[PBEsol + Boltzmann transport with a constant mean free path] CaAu2Si2 (I4/mmm), r2SCAN-relaxed structure (remark: the same calculation in r2SCAN missed its lab check): apparent charge-carrier density from the modulus of the mean Hall constant at 295 K = 23.7 ×10²² cm⁻³, Hall mobility per nm of mean free path at 295 K = 0.177 cm² V⁻¹ s⁻¹
[r²SCAN + Boltzmann transport with a constant mean free path] elemental thallium (Im-3m), r2SCAN-relaxed structure (remark: this method missed its lab check; the lattice has imaginary phonons at 295 K in one or more functionals; the bands' parts of the mean Hall coefficient nearly cancel, so unequal scattering could change even its sign): apparent charge-carrier density from the modulus of the mean Hall constant at 295 K = 16.9 ×10²² cm⁻³, Hall mobility per nm of mean free path at 295 K = 0.383 cm² V⁻¹ s⁻¹
[r²SCAN + Boltzmann transport with a constant mean free path] LaZn2Al2 (I4/mmm), r2SCAN-relaxed structure (remark: this method missed its lab check): apparent charge-carrier density from the modulus of the mean Hall constant at 295 K = 1.15 ×10²² cm⁻³, Hall mobility per nm of mean free path at 295 K = 3.15 cm² V⁻¹ s⁻¹
[PBEsol + Boltzmann transport with a constant mean free path] Hf3Ni7 (P-1), crystal structure from r²SCAN, cell edges a, b, c in order of increasing length (remark: the same calculation in r2SCAN missed its lab check): apparent charge-carrier density from the modulus of the mean Hall constant at 295 K = 5.16 ×10²² cm⁻³, Hall mobility per nm of mean free path at 295 K = 0.573 cm² V⁻¹ s⁻¹
[r²SCAN + Boltzmann transport with a constant mean free path] Zr3Rh5 (Cmcm), r2SCAN-relaxed structure, b < c < a (remark: this method missed its lab check; the bands' parts of the mean Hall coefficient nearly cancel, so unequal scattering could change even its sign): apparent charge-carrier density from the modulus of the mean Hall constant at 295 K = 19.7 ×10²² cm⁻³, Hall mobility per nm of mean free path at 295 K = 0.124 cm² V⁻¹ s⁻¹
[r²SCAN + spin-orbit coupling + Boltzmann transport with a constant mean free path] YZnSn2 (P4/nmm), r2SCAN structure (remark: the same calculation in r2SCAN missed its lab check): apparent charge-carrier density from the modulus of the mean Hall constant at 295 K = 2.02 ×10²² cm⁻³, Hall mobility per nm of mean free path at 295 K = 1.88 cm² V⁻¹ s⁻¹
[LAK + Boltzmann transport with a constant mean free path] cubic nickel diarsenide, r2SCAN-relaxed structure (remark: the same calculation in r2SCAN missed its lab check): apparent charge-carrier density from the modulus of the mean Hall constant at 295 K = 0.181 ×10²² cm⁻³, Hall mobility per nm of mean free path at 295 K = 6.90 cm² V⁻¹ s⁻¹
[PBEsol + Boltzmann transport with a constant mean free path] LaPdPb (P-62m), r2SCAN structure (remark: the same calculation in r2SCAN missed its lab check; so anisotropic that a polycrystal's value can lie far from the mean): apparent charge-carrier density from the modulus of the mean Hall constant at 295 K = 1.58 ×10²² cm⁻³, Hall mobility per nm of mean free path at 295 K = 1.01 cm² V⁻¹ s⁻¹
[HSE06 + Boltzmann transport with a constant mean free path] Ti3Pt5 (Ibam), structure optimized with r2SCAN, axes chosen so that b > c > a (remark: the same calculation in r2SCAN missed its lab check): apparent charge-carrier density from the modulus of the mean Hall constant at 295 K = 2.80 ×10²² cm⁻³, Hall mobility per nm of mean free path at 295 K = 1.06 cm² V⁻¹ s⁻¹
[r²SCAN + spin-orbit coupling + Boltzmann transport with a constant mean free path] BaMg2Sn2 (P4/nmm), r2SCAN-relaxed structure (remark: the same calculation in r2SCAN missed its lab check; may not be converged; so anisotropic that a polycrystal's value can lie far from the mean): apparent charge-carrier density from the modulus of the mean Hall constant at 295 K = 3.89 ×10²² cm⁻³, Hall mobility per nm of mean free path at 295 K = 0.302 cm² V⁻¹ s⁻¹
[LAK + Boltzmann transport with a constant mean free path] Ca7Ni4Sn13 (P4/m), r2SCAN-relaxed structure (remark: the same calculation in r2SCAN missed its lab check; so anisotropic that a polycrystal's value can lie far from the mean): apparent charge-carrier density from the modulus of the mean Hall constant at 295 K = 0.541 ×10²² cm⁻³, Hall mobility per nm of mean free path at 295 K = 3.96 cm² V⁻¹ s⁻¹
[PBEsol + Boltzmann transport with a constant mean free path] Cu5As2 (Ibam), r2SCAN structure, axes c < a < b (remark: the same calculation in r2SCAN missed its lab check): apparent charge-carrier density from the modulus of the mean Hall constant at 295 K = 5.53 ×10²² cm⁻³, Hall mobility per nm of mean free path at 295 K = 0.848 cm² V⁻¹ s⁻¹
[r²SCAN + Boltzmann transport with a constant mean free path] YCoSi2 (Cmcm), r2SCAN-optimized geometry with lattice parameters c < a < b (remark: this method missed its lab check; so anisotropic that a polycrystal's value can lie far from the mean): apparent charge-carrier density from the modulus of the mean Hall constant at 295 K = 3.67 ×10²² cm⁻³, Hall mobility per nm of mean free path at 295 K = 1.33 cm² V⁻¹ s⁻¹
[r²SCAN + Boltzmann transport with a constant mean free path] BaPd2Sb2 (I4/mmm), r2SCAN structure (remark: this method missed its lab check; without dispersion, so weakly bound layers or chains may lie too far apart; the bands' parts of the mean Hall coefficient nearly cancel, so unequal scattering could change even its sign): apparent charge-carrier density from the modulus of the mean Hall constant at 295 K = 16.4 ×10²² cm⁻³, Hall mobility per nm of mean free path at 295 K = 0.238 cm² V⁻¹ s⁻¹
[r²SCAN + Boltzmann transport with a constant mean free path] B1 zirconium(III) nitride, r2SCAN-relaxed structure (remark: this method missed its lab check): apparent charge-carrier density from the modulus of the mean Hall constant at 295 K = 5.02 ×10²² cm⁻³, Hall mobility per nm of mean free path at 295 K = 1.86 cm² V⁻¹ s⁻¹
[LAK + Boltzmann transport with a constant mean free path] La5Cu4P4O4Cl2 (I4/mmm), r2SCAN structure (remark: the same calculation in r2SCAN missed its lab check; may not be converged; so anisotropic that a polycrystal's value can lie far from the mean; numerically unsure, as it hardly conducts in one direction): apparent charge-carrier density from the modulus of the mean Hall constant at 295 K = 0.122 ×10²² cm⁻³
[LAK + Boltzmann transport with a constant mean free path] Zr5Sn3P (P63/mcm), r2SCAN-relaxed structure (remark: the same calculation in r2SCAN missed its lab check): apparent charge-carrier density from the modulus of the mean Hall constant at 295 K = 1.06 ×10²² cm⁻³, Hall mobility per nm of mean free path at 295 K = 2.37 cm² V⁻¹ s⁻¹
[r²SCAN + Boltzmann transport with a constant mean free path] alpha-zirconium, r2SCAN-relaxed structure (remark: this method missed its lab check): apparent charge-carrier density from the modulus of the mean Hall constant at 295 K = 3.83 ×10²² cm⁻³, Hall mobility per nm of mean free path at 295 K = 1.14 cm² V⁻¹ s⁻¹
[HSE06 + Boltzmann transport with a constant mean free path] YNiGe2 (Cmcm), structure optimized with r2SCAN, axes chosen so that b > c > a (remark: the same calculation in r2SCAN missed its lab check): apparent charge-carrier density from the modulus of the mean Hall constant at 295 K = 2.54 ×10²² cm⁻³, Hall mobility per nm of mean free path at 295 K = 1.65 cm² V⁻¹ s⁻¹
[r²SCAN + Boltzmann transport with a constant mean free path] PtTe (R-3m), r2SCAN structure (remark: this method missed its lab check; without dispersion, so weakly bound layers or chains may lie too far apart): apparent charge-carrier density from the modulus of the mean Hall constant at 295 K = 3.53 ×10²² cm⁻³, Hall mobility per nm of mean free path at 295 K = 1.44 cm² V⁻¹ s⁻¹
[r²SCAN + Boltzmann transport with a constant mean free path] CsRh2As2 (I4/mmm), r2SCAN structure (remark: this method missed its lab check; so anisotropic that a polycrystal's value can lie far from the mean): apparent charge-carrier density from the modulus of the mean Hall constant at 295 K = 0.733 ×10²² cm⁻³, Hall mobility per nm of mean free path at 295 K = 3.11 cm² V⁻¹ s⁻¹
[PBEsol + Boltzmann transport with a constant mean free path] B19 MoIr (Pmma), r²SCAN geometry, b < a < c setting (remark: the same calculation in r2SCAN missed its lab check): apparent charge-carrier density from the modulus of the mean Hall constant at 295 K = 4.46 ×10²² cm⁻³, Hall mobility per nm of mean free path at 295 K = 2.05 cm² V⁻¹ s⁻¹
[LAK + Boltzmann transport with a constant mean free path] MgAl2 (I41/amd), r2SCAN-relaxed structure (remark: the same calculation in r2SCAN missed its lab check): apparent charge-carrier density from the modulus of the mean Hall constant at 295 K = 47.8 ×10²² cm⁻³, Hall mobility per nm of mean free path at 295 K = 0.168 cm² V⁻¹ s⁻¹
[HSE06 + Boltzmann transport with a constant mean free path] FeSi-type PtAl, r2SCAN-relaxed structure (remark: the same calculation in r2SCAN missed its lab check): apparent charge-carrier density from the modulus of the mean Hall constant at 295 K = 0.399 ×10²² cm⁻³, Hall mobility per nm of mean free path at 295 K = 4.01 cm² V⁻¹ s⁻¹
[LAK + Boltzmann transport with a constant mean free path] rock-salt tin monoarsenide, r2SCAN-relaxed structure (remark: the same calculation in r2SCAN missed its lab check): apparent charge-carrier density from the modulus of the mean Hall constant at 295 K = 2.38 ×10²² cm⁻³, Hall mobility per nm of mean free path at 295 K = 2.68 cm² V⁻¹ s⁻¹
[r²SCAN + spin-orbit coupling + Boltzmann transport with a constant mean free path] YPtSi (Pnma), r²SCAN geometry, b < a < c setting (remark: the same calculation in r2SCAN missed its lab check; so anisotropic that a polycrystal's value can lie far from the mean): apparent charge-carrier density from the modulus of the mean Hall constant at 295 K = 3.07 ×10²² cm⁻³, Hall mobility per nm of mean free path at 295 K = 1.14 cm² V⁻¹ s⁻¹
[PBEsol + Boltzmann transport with a constant mean free path] La4Rh3 (I-43d), r2SCAN-relaxed structure (remark: the same calculation in r2SCAN missed its lab check): apparent charge-carrier density from the modulus of the mean Hall constant at 295 K = 3.68 ×10²² cm⁻³, Hall mobility per nm of mean free path at 295 K = 0.688 cm² V⁻¹ s⁻¹
[r²SCAN + Boltzmann transport with a constant mean free path] lanthanum hexaboride (Pm-3m), r2SCAN-relaxed structure (remark: this method missed its lab check): apparent charge-carrier density from the modulus of the mean Hall constant at 295 K = 4.27 ×10²² cm⁻³, Hall mobility per nm of mean free path at 295 K = 0.884 cm² V⁻¹ s⁻¹
[r²SCAN + Boltzmann transport with a constant mean free path] IrCuAl2 (Cmme), structure optimized with r2SCAN, axes chosen so that b > c > a (remark: this method missed its lab check; the bands' parts of the mean Hall coefficient nearly cancel, so unequal scattering could change even its sign; so anisotropic that a polycrystal's value can lie far from the mean): apparent charge-carrier density from the modulus of the mean Hall constant at 295 K = 1.89 ×10²² cm⁻³, Hall mobility per nm of mean free path at 295 K = 0.439 cm² V⁻¹ s⁻¹
[PBEsol + Boltzmann transport with a constant mean free path] Rh3Tl2S2 (R-3m), r2SCAN structure (remark: the same calculation in r2SCAN missed its lab check): apparent charge-carrier density from the modulus of the mean Hall constant at 295 K = 1.14 ×10²² cm⁻³, Hall mobility per nm of mean free path at 295 K = 2.87 cm² V⁻¹ s⁻¹
[LAK + Boltzmann transport with a constant mean free path] ScPtZn (Cmcm), r2SCAN structure, axes a < c < b (remark: the same calculation in r2SCAN missed its lab check): apparent charge-carrier density from the modulus of the mean Hall constant at 295 K = 15.8 ×10²² cm⁻³, Hall mobility per nm of mean free path at 295 K = 0.298 cm² V⁻¹ s⁻¹
[r²SCAN + Boltzmann transport with a constant mean free path] YPdGa (Pnma), r²SCAN geometry, b < a < c setting (remark: this method missed its lab check; the bands' parts of the mean Hall coefficient nearly cancel, so unequal scattering could change even its sign): apparent charge-carrier density from the modulus of the mean Hall constant at 295 K = 5.75 ×10²² cm⁻³, Hall mobility per nm of mean free path at 295 K = 0.687 cm² V⁻¹ s⁻¹